Calculated properties

r²SCAN gives HfTiCu2Ge4 in P4mm an imaginary dielectric function ε2 (interband only) at 3 eV of 18 and an imaginary dielectric function ε2 (interband only) at 5 eV of 11.

r²SCAN predicts that Al5Zn7Ca in Imm2 has an imaginary dielectric function ε2 (interband only) at 3 eV of 14 and an imaginary dielectric function ε2 (interband only) at 5 eV of 2.8.

r²SCAN gives Sn3Zr5Ge in P63/mcm an imaginary dielectric function ε2 (interband only) at 0.5 eV of 37, an imaginary dielectric function ε2 (interband only) at 0.75 eV of 28, an imaginary dielectric function ε2 (interband only) at 1 eV of 24, an imaginary dielectric function ε2 (interband only) at 1.25 eV of 19, an imaginary dielectric function ε2 (interband only) at 1.5 eV of 21 and an imaginary dielectric function ε2 (interband only) at 2 eV of 22.

r²SCAN gives GaAu5Mg4 in P4/mmm an imaginary dielectric function ε2 (interband only) at 3 eV of 3.5 and an imaginary dielectric function ε2 (interband only) at 5 eV of 3.1.

r2SCAN+rVV10 gives Bi3Ca7O2 in Cmmm an imaginary dielectric function ε2 (interband only) at 3 eV of 9.8 and an imaginary dielectric function ε2 (interband only) at 5 eV of 7.7.

r²SCAN predicts that PtPd3Ca3 in Cmcm has an imaginary dielectric function ε2 (interband only) at 0.5 eV of 46, an imaginary dielectric function ε2 (interband only) at 0.75 eV of 28, an imaginary dielectric function ε2 (interband only) at 1 eV of 27, an imaginary dielectric function ε2 (interband only) at 1.25 eV of 19, an imaginary dielectric function ε2 (interband only) at 1.5 eV of 16 and an imaginary dielectric function ε2 (interband only) at 2 eV of 15.

r²SCAN gives SrRhSi3 in I4mm an imaginary dielectric function ε2 (interband only) at 3 eV of 12 and an imaginary dielectric function ε2 (interband only) at 5 eV of 8.2.

r²SCAN gives Ga6Er in P4/nbm an imaginary dielectric function ε2 (interband only) at 3 eV of 29 and an imaginary dielectric function ε2 (interband only) at 5 eV of 6.0.